{"compound": "Co native oxide surface model: wurtzite CoO(0001), 5.7 OH/nm², all bridging", "system": "reaction O-H* + Hf(NMe2)4 → O-Hf(NMe2)3* + HNMe2 (Hf(NMe2)4 = tetrakis(dimethylamido)hafnium) at a full inhibitor layer of 3-hexyne (bound by hexyne + H* → C6H11*; 2.8 per nm²), 10 Pa gas pressure, 1.40 nm² cell", "method": "transition-state theory on r²SCAN+rVV10", "remark": "not checked against measurements; from a constrained structure, not a true saddle; the final products' energy is unknown; with estimated vibrations", "log10 of the net rate per site in s⁻¹ at 150 °C, for this reaction in the absence of competing ones": -47.3, "log10 of the net rate per site in s⁻¹ at 250 °C, for this reaction in the absence of competing ones": -39.3, "log10 of the net rate per site in s⁻¹ at 350 °C, for this reaction in the absence of competing ones": -33.9}
{"compound": "α-cristobalite SiO2(101) surface with 4.9 NH2 groups per nm²", "system": "reaction Mo(CO)6 → Mo(CO)5* + CO, 10 Pa gas pressure, 1.63 nm² cell", "method": "transition-state theory on rev-vdW-DF2//r²SCAN+rVV10", "remark": "this method missed its lab check on sticking probabilities; the slab has a lower form; the surface is metastable, as it has a lower form", "log10 of the net rate per site in s⁻¹ at 150 °C, for this reaction in the absence of competing ones": -9.3, "log10 of the net rate per site in s⁻¹ at 250 °C, for this reaction in the absence of competing ones": -7.6, "log10 of the net rate per site in s⁻¹ at 350 °C, for this reaction in the absence of competing ones": -6.3, "log10 of the net rate per site in s⁻¹ at 450 °C, for this reaction in the absence of competing ones": -5.4}
{"compound": "clean Ir(111) surface", "system": "reaction Hf(NMe2)4 → C8H23HfN4* + H* (by C-H scission; Hf(NMe2)4 = tetrakis(dimethylamido)hafnium) at a full inhibitor layer of (dimethylamino)trimethylsilane (bound by SiMe3(NMe2) → SiC5H14N* + ½ H2; 1.9 per nm²), less one molecule per cell,, 10 Pa gas pressure, 1.59 nm² cell", "method": "transition-state theory on rev-vdW-DF2//r²SCAN+rVV10", "remark": "not checked against measurements; assumes that the H is carried off; with estimated vibrations", "log10 of the net rate per site in s⁻¹ at 150 °C, for this reaction in the absence of competing ones": 3.3, "log10 of the net rate per site in s⁻¹ at 250 °C, for this reaction in the absence of competing ones": 4.1, "log10 of the net rate per site in s⁻¹ at 350 °C, for this reaction in the absence of competing ones": 4.0}
{"compound": "bare W(110)", "system": "reaction [C4H9S]* + Si2Cl6 → Cl* + [C4H9S]Si(SiCl3)Cl2 at a full inhibitor layer of butanethiol (bound by BuSH → C4H9S* + ½ H2; 6.1 per nm²), less one molecule per cell,, 1.48 nm² cell, gas at 10 Pa", "method": "transition-state theory on r²SCAN+rVV10", "remark": "not checked against measurements; from a constrained structure, not a true saddle; the reference layer relaxed to a lower form; the top may be a constrained point on the way into the layer; with estimated vibrations", "log10 of the net rate per site in s⁻¹ at 250 °C, for this reaction in the absence of competing ones": -14.0, "log10 of the net rate per site in s⁻¹ at 400 °C, for this reaction in the absence of competing ones": -11.1, "log10 of the net rate per site in s⁻¹ at 550 °C, for this reaction in the absence of competing ones": -9.2}
{"compound": "clean Co(0001) surface", "system": "reaction Ru(EtCp)2 → C14H17Ru* + H* (by C-H scission; Ru(EtCp)2 = bis(ethylcyclopentadienyl)ruthenium) at a full inhibitor layer of trimethoxy(propyl)silane (bound by Si(nPr)(OMe)3 → SiC6H15O3* + ½ H2; 1.4 per nm²), 10 Pa gas pressure, 1.47 nm² cell", "method": "transition-state theory on r²SCAN+rVV10", "remark": "not checked against measurements; an unconfirmed saddle; assumes that the H is carried off; the inhibitors move aside, over an unknown barrier; with estimated vibrations", "log10 of the net rate per site in s⁻¹ at 150 °C, for this reaction in the absence of competing ones": -1.5, "log10 of the net rate per site in s⁻¹ at 250 °C, for this reaction in the absence of competing ones": -1.5, "log10 of the net rate per site in s⁻¹ at 350 °C, for this reaction in the absence of competing ones": -1.4}
{"compound": "F-covered TiN(111) with all sites of the next N plane occupied by F", "system": "reaction F* + Hf(NMe2)4 → NMe2* + HfF(NMe2)3 (Hf(NMe2)4 = tetrakis(dimethylamido)hafnium), 10 Pa gas pressure, 0.93 nm² cell", "method": "transition-state theory on rev-vdW-DF2//r²SCAN+rVV10", "remark": "this method missed its lab check on sticking probabilities; crowded by its periodic images; the product isn't quite the equation's; the saddle may be that of another motion", "log10 of the net rate per site in s⁻¹ at 150 °C, for this reaction in the absence of competing ones": -21.2, "log10 of the net rate per site in s⁻¹ at 250 °C, for this reaction in the absence of competing ones": -18.2, "log10 of the net rate per site in s⁻¹ at 350 °C, for this reaction in the absence of competing ones": -16.1, "log10 of the net rate per site in s⁻¹ at 450 °C, for this reaction in the absence of competing ones": -14.6}
{"compound": "a-Si3N4 slab terminated by NH2 (4.3 nm⁻²) and NH (4.3 nm⁻²)", "system": "reaction N-H* + HfCl4 → N-HfCl3* + HCl at a full inhibitor layer of octylphosphonic acid (bound by OctPO3H2 + NH2* → PC8H18O3* + NH3; 4.3 per nm²), less one molecule per cell,, 10 Pa gas pressure, 1.16 nm² cell", "method": "transition-state theory on r²SCAN+rVV10", "remark": "not checked against measurements; its edge-sharing tetrahedra may be unusually reactive; one patch of a glass that a learned potential made; the reference layer relaxed to a lower form; the slab has a lower form; with estimated vibrations", "log10 of the net rate per site in s⁻¹ at 150 °C, for this reaction in the absence of competing ones": -13.5, "log10 of the net rate per site in s⁻¹ at 250 °C, for this reaction in the absence of competing ones": -11.3, "log10 of the net rate per site in s⁻¹ at 350 °C, for this reaction in the absence of competing ones": -9.8}
{"compound": "Mo(110) with a (2×1) array of threefold-coordinated O adatoms at a coverage of 0.5 ML", "system": "reaction [C4H9S]* + MoCl5 → Cl* + [C4H9S]MoCl4* at a full inhibitor layer of butanethiol (bound by BuSH → C4H9S* + ½ H2; 5.0 per nm²), less one molecule per cell,, 10 Pa gas pressure, 1.82 nm² cell", "method": "transition-state theory on r²SCAN+rVV10", "remark": "not checked against measurements; each molecule is taken to wait as the bound ion; from a constrained structure, not a true saddle; the adsorbed precursor is ionized, so this holds only at about one per cell; the product can fall back, so it assumes a further step that takes 1 s; the reference layer relaxed to a lower form; the top may be a constrained point on the way into the layer; with estimated vibrations", "log10 of the net rate per site in s⁻¹ at 250 °C, for this reaction in the absence of competing ones": -0.4, "log10 of the net rate per site in s⁻¹ at 400 °C, for this reaction in the absence of competing ones": -1.8, "log10 of the net rate per site in s⁻¹ at 550 °C, for this reaction in the absence of competing ones": -4.0}
{"compound": "clean Ru(0001) surface", "system": "reaction C7H18NSi* → CH2* + C6H16NSi* at a full inhibitor layer of (diethylamino)trimethylsilane (bound by SiMe3(NEt2) → SiC7H18N* + ½ H2; 1.9 per nm²), 1.57 nm² supercell", "method": "transition-state theory on optB88-vdW//r²SCAN+rVV10", "remark": "r2SCAN+rVV10 missed its lab check on layers' densities and losses; faster ways of decomposing weren't searched; the product can fall back, so it assumes a further step that takes 1 s; the products may lie far above their lowest places; with estimated vibrations", "log10 of the net rate per site in s⁻¹ at 150 °C, for this reaction in the absence of competing ones": -0.2, "log10 of the net rate per site in s⁻¹ at 250 °C, for this reaction in the absence of competing ones": -0.2, "log10 of the net rate per site in s⁻¹ at 350 °C, for this reaction in the absence of competing ones": -0.3, "log10 of the net rate per site in s⁻¹ at 450 °C, for this reaction in the absence of competing ones": -0.3}
{"compound": "a-InGaZnO4 with an OH site density of 6.9 sites/nm²", "system": "reaction O-H* + Hf(MeCp)2Me(OMe) → O-Hf(MeCp)2(OMe)* + CH4 (Hf(MeCp)2Me(OMe) = methoxo(methyl)bis(methylcyclopentadienyl)hafnium), 10 Pa gas pressure, 1.16 nm² cell", "method": "transition-state theory on r²SCAN+rVV10", "remark": "this method missed its lab check on sticking probabilities; one patch of a glass that a learned potential made; the slab has a lower form", "log10 of the net rate per site in s⁻¹ at 150 °C, for this reaction in the absence of competing ones": 4.1, "log10 of the net rate per site in s⁻¹ at 250 °C, for this reaction in the absence of competing ones": 3.9, "log10 of the net rate per site in s⁻¹ at 350 °C, for this reaction in the absence of competing ones": 2.7, "log10 of the net rate per site in s⁻¹ at 450 °C, for this reaction in the absence of competing ones": 1.6}
{"compound": "Si(100) (2×1) reconstructed surface with every dimer atom capped by one Cl", "system": "reaction MoCl5 → MoCl4* + Cl* (opening one of the surface's Si-Si bonds), 10 Pa gas pressure, 1.18 nm² cell", "method": "transition-state theory on rev-vdW-DF2//r²SCAN+rVV10", "remark": "this method missed its lab check on sticking probabilities; a spin crossing wasn't calculated; an upper limit; the path runs on past a lower product; the product can fall back, so it assumes a further step that takes 1 s; with estimated vibrations", "log10 of the net rate per site in s⁻¹ at 150 °C, for this reaction in the absence of competing ones": -24.1, "log10 of the net rate per site in s⁻¹ at 250 °C, for this reaction in the absence of competing ones": -21.9, "log10 of the net rate per site in s⁻¹ at 350 °C, for this reaction in the absence of competing ones": -20.4, "log10 of the net rate per site in s⁻¹ at 450 °C, for this reaction in the absence of competing ones": -19.4}
{"compound": "hydroxylated hexagonal La2O3(0001), with 10.0 OH per nm²", "system": "reaction MoCl5 → MoCl4* + Cl*, 1.20 nm² cell, gas at 10 Pa", "method": "transition-state theory on HSE06-D3(BJ)//r²SCAN+rVV10", "remark": "r2SCAN+rVV10 missed its lab check on sticking probabilities; a higher saddle may lie on the way; a lower path may exist; includes a rearrangement of the surface; other bonds change too; the product can fall back, so it assumes a further step that takes 1 s; the slab has a lower form; the surface has many forms, and lower ones may exist", "log10 of the net rate per site in s⁻¹ at 150 °C, for this reaction in the absence of competing ones": 1.8, "log10 of the net rate per site in s⁻¹ at 250 °C, for this reaction in the absence of competing ones": 1.6, "log10 of the net rate per site in s⁻¹ at 350 °C, for this reaction in the absence of competing ones": 1.5, "log10 of the net rate per site in s⁻¹ at 450 °C, for this reaction in the absence of competing ones": 1.5}
{"compound": "Si0.5Ge0.5(100) whose mixed Si-Ge dimers bear OH on Si and H on Ge, on alternating sides of the row", "system": "reaction Ge-H* + MoOCl4 → Ge-MoOCl3* + HCl, 10 Pa gas pressure, 1.22 nm² cell", "method": "transition-state theory on HSE06-D3(BJ)//r²SCAN+rVV10", "remark": "r2SCAN+rVV10 missed its lab check on sticking probabilities; an electron probably moves on adsorption; one random arrangement of the alloy; with estimated vibrations", "log10 of the net rate per site in s⁻¹ at 150 °C, for this reaction in the absence of competing ones": 1.3, "log10 of the net rate per site in s⁻¹ at 250 °C, for this reaction in the absence of competing ones": 3.3, "log10 of the net rate per site in s⁻¹ at 350 °C, for this reaction in the absence of competing ones": 4.0, "log10 of the net rate per site in s⁻¹ at 450 °C, for this reaction in the absence of competing ones": 4.1}
{"compound": "a-Al2O3 with an OH site density of 7.2 sites/nm²", "system": "reaction [C8H17O3P]H* + MoO2Cl2 → [C8H17O3P]MoO2Cl* + HCl at a full inhibitor layer of octylphosphonic acid (bound by OctPO3H2 → OctPO3H2*; 4.5 per nm²), less one molecule per cell,, 10 Pa gas pressure, 1.11 nm² cell", "method": "transition-state theory on optB88-vdW//r²SCAN+rVV10", "remark": "not checked against measurements; a chelated product may be lower; from a constrained structure, not a true saddle; one patch of a glass that a learned potential made; the products lie above the transition state; the reference layer relaxed to a lower form; the slab has a lower form; with estimated vibrations", "log10 of the net rate per site in s⁻¹ at 250 °C, for this reaction in the absence of competing ones": 0.5, "log10 of the net rate per site in s⁻¹ at 400 °C, for this reaction in the absence of competing ones": 0.8, "log10 of the net rate per site in s⁻¹ at 550 °C, for this reaction in the absence of competing ones": 0.9}
{"compound": "bare amorphous HfO2", "system": "reaction Hf(OtBu)4 → Hf(OtBu)3* + OtBu* (Hf(OtBu)4 = tetrakis(tert-butoxo)hafnium), 1.19 nm² cell, gas at 10 Pa", "method": "transition-state theory on r²SCAN+rVV10", "remark": "this method missed its lab check on sticking probabilities; crowded by its periodic images; one patch of a glass that a learned potential made; the product can fall back, so it assumes a further step that takes 1 s", "log10 of the net rate per site in s⁻¹ at 150 °C, for this reaction in the absence of competing ones": 0.8, "log10 of the net rate per site in s⁻¹ at 250 °C, for this reaction in the absence of competing ones": 0.8, "log10 of the net rate per site in s⁻¹ at 350 °C, for this reaction in the absence of competing ones": 0.8, "log10 of the net rate per site in s⁻¹ at 450 °C, for this reaction in the absence of competing ones": 0.8}
{"compound": "a-TiO2 at 4.1 OH nm⁻² with surface-bound O-Mo(PhEt)(PhEt·H)* from the bis(ethylbenzene)molybdenum + O-H* step that moves H onto a PhEt ring", "system": "reaction Mo(PhEt)(PhEt·H)* + H2 → MoH(PhEt)(PhEt·H)* + H* (with that H on an atom that held the fragment), 10 Pa gas pressure, 1.46 nm² cell", "method": "transition-state theory on rev-vdW-DF2//r²SCAN+rVV10", "remark": "not checked against measurements; a by-product's leaving isn't counted; a lower path may exist; a product has no bond to the surface, and might desorb; one patch of a glass that a learned potential made; other bonds change too; the precursor's own reaction is doubtful; the product can fall back, so it assumes a further step that takes 1 s; with estimated vibrations", "log10 of the net rate per site in s⁻¹ at 150 °C, for this reaction in the absence of competing ones": -12.0, "log10 of the net rate per site in s⁻¹ at 250 °C, for this reaction in the absence of competing ones": -11.4, "log10 of the net rate per site in s⁻¹ at 350 °C, for this reaction in the absence of competing ones": -11.2, "log10 of the net rate per site in s⁻¹ at 450 °C, for this reaction in the absence of competing ones": -11.2}
{"compound": "clean Cu(111) surface", "system": "reaction [C4H9S]* + Ru(tmm)(CO)3 → [C4H9S]Ru(tmm)(CO)2* + CO (Ru(tmm)(CO)3 = tricarbonyl(trimethylenemethane)ruthenium) at a full inhibitor layer of butanethiol (bound by BuSH → C4H9S* + ½ H2; 6.1 per nm²), 10 Pa gas pressure, 1.48 nm² cell", "method": "transition-state theory on optB88-vdW//r²SCAN+rVV10", "remark": "not checked against measurements; from a constrained structure, not a true saddle; the final products' energy is unknown; with estimated vibrations", "log10 of the net rate per site in s⁻¹ at 150 °C, for this reaction in the absence of competing ones": -86.4, "log10 of the net rate per site in s⁻¹ at 250 °C, for this reaction in the absence of competing ones": -70.1, "log10 of the net rate per site in s⁻¹ at 350 °C, for this reaction in the absence of competing ones": -59.0}
{"compound": "bare cubic TaN(100), distorted", "system": "reaction MoO2(acac)2 → C10H13MoO6* + H* (by C-H scission, with the H going to the surface's N; MoO2(acac)2 = bis(acetylacetonato)dioxomolybdenum), 1.54 nm² cell, gas at 10 Pa", "method": "transition-state theory on optB88-vdW//r²SCAN+rVV10", "remark": "r2SCAN+rVV10 missed its lab check on sticking probabilities; a structure isn't fully relaxed; crowded by its periodic images; its electronic state is in doubt; other bonds change too; the adsorbed molecule has a nearly broken bond; the ideal slab's distortion is peculiar to this cell; the product can fall back, so it assumes a further step that takes 1 s; with estimated vibrations", "log10 of the net rate per site in s⁻¹ at 150 °C, for this reaction in the absence of competing ones": -5.6, "log10 of the net rate per site in s⁻¹ at 250 °C, for this reaction in the absence of competing ones": -4.7, "log10 of the net rate per site in s⁻¹ at 350 °C, for this reaction in the absence of competing ones": -4.1, "log10 of the net rate per site in s⁻¹ at 450 °C, for this reaction in the absence of competing ones": -3.6}
{"compound": "Cu2O(100) with 5.6 bridging OH per nm² (a model of copper's native oxide), carrying the product of Ru(cymene)(chd) → C16H21Ru* + H* (by C-H scission, and then H2O leaves to the gas, taking the surface's OH with it)", "system": "reaction Ru(cymene)(C6H7)* + H2 → RuH(C6H7)(cymene·H)*, 10 Pa gas pressure, 1.43 nm² cell", "method": "transition-state theory on rev-vdW-DF2//r²SCAN+rVV10", "remark": "not checked against measurements; a lower path may exist; the precursor's own reaction is doubtful; the product can fall back, so it assumes a further step that takes 1 s; with estimated vibrations", "log10 of the net rate per site in s⁻¹ at 150 °C, for this reaction in the absence of competing ones": -22.8, "log10 of the net rate per site in s⁻¹ at 250 °C, for this reaction in the absence of competing ones": -20.4, "log10 of the net rate per site in s⁻¹ at 350 °C, for this reaction in the absence of competing ones": -18.7, "log10 of the net rate per site in s⁻¹ at 450 °C, for this reaction in the absence of competing ones": -17.6}
{"compound": "hydroxylated m-ZrO2(-111) with 4.5 bridging OH/nm²", "system": "reaction O-H* + MoO2Cl2 → O-MoO2Cl* + HCl at a full inhibitor layer of (dimethylamino)trimethylsilane (bound by SiMe3(NMe2) + H* → SiC3H9* + C2H7N; 3.0 per nm²), 10 Pa gas pressure, 1.33 nm² cell", "method": "transition-state theory on ωB97M-V//r²SCAN+rVV10", "remark": "not checked against measurements; from a constrained structure, not a true saddle; the top may be a constrained point on the way into the layer; with estimated vibrations", "log10 of the net rate per site in s⁻¹ at 250 °C, for this reaction in the absence of competing ones": -10.5, "log10 of the net rate per site in s⁻¹ at 400 °C, for this reaction in the absence of competing ones": -8.5, "log10 of the net rate per site in s⁻¹ at 550 °C, for this reaction in the absence of competing ones": -7.2}
{"compound": "amorphous MoO3 with 4.1 OH per nm² (a model of molybdenum's native oxide)", "system": "reaction BuPO3H2* → BuPO3H2 at a full inhibitor layer of butylphosphonic acid (bound by BuPO3H2 + OH* → PC4H10O3* + H2O; 3.4 per nm²), 1.46 nm² cell", "method": "transition-state theory on r²SCAN+rVV10", "remark": "this method missed its lab check on layers' densities and losses; from a constrained structure, not a true saddle; one patch of a glass that a learned potential made; with estimated vibrations", "log10 of the net rate per site in s⁻¹ at 150 °C, for this reaction in the absence of competing ones": -8.6, "log10 of the net rate per site in s⁻¹ at 250 °C, for this reaction in the absence of competing ones": -3.0, "log10 of the net rate per site in s⁻¹ at 350 °C, for this reaction in the absence of competing ones": 0.7, "log10 of the net rate per site in s⁻¹ at 450 °C, for this reaction in the absence of competing ones": 2.8}
{"compound": "4H-SiC(0001) surface with each outermost Si atom capped by a single H", "system": "reaction Si-H* + Hf(MeCp)2Me(OMe) → Si-OMe* + HfH(MeCp)2Me (Hf(MeCp)2Me(OMe) = methoxo(methyl)bis(methylcyclopentadienyl)hafnium), 10 Pa gas pressure, 0.98 nm² cell", "method": "transition-state theory on r²SCAN+rVV10", "remark": "this method missed its lab check on sticking probabilities; a lower path may exist; on the hexagonally stacked one of this polytype's two terraces; with estimated vibrations", "log10 of the net rate per site in s⁻¹ at 150 °C, for this reaction in the absence of competing ones": -30.2, "log10 of the net rate per site in s⁻¹ at 250 °C, for this reaction in the absence of competing ones": -25.5, "log10 of the net rate per site in s⁻¹ at 350 °C, for this reaction in the absence of competing ones": -22.2, "log10 of the net rate per site in s⁻¹ at 450 °C, for this reaction in the absence of competing ones": -19.8}
{"compound": "AlN(0001), with NH2 on three in four of the top Al atoms and NH3 on the rest, carrying the product of N-H* + Ru(acac)3 → N-Ru(acac)2* + Hacac", "system": "reaction Ru(acac)2* + H2 → RuH(acac)* + Hacac, 10 Pa gas pressure, 1.00 nm² cell", "method": "transition-state theory on optB88-vdW//r²SCAN+rVV10", "remark": "not checked against measurements; a lower path may exist; the polar slab has an unscreened field; the precursor's own reaction is doubtful", "log10 of the net rate per site in s⁻¹ at 150 °C, for this reaction in the absence of competing ones": -9.6, "log10 of the net rate per site in s⁻¹ at 250 °C, for this reaction in the absence of competing ones": -7.3, "log10 of the net rate per site in s⁻¹ at 350 °C, for this reaction in the absence of competing ones": -5.8, "log10 of the net rate per site in s⁻¹ at 450 °C, for this reaction in the absence of competing ones": -4.7}